Calculated properties

r²SCAN predicts that Ni3Ga2Si4 (space group No. 71) has a density of 5.86 g/cc, a ΔE vs. competing phases of 0 meV/atom, an atomisation energy per atom of 4.64 eV atom⁻¹ and a Fermi-level density of states of 0.20 per eV per atom.
r²SCAN gives ZrTeF2 (space group No. 129) a computed direct band gap of 1.00 eV.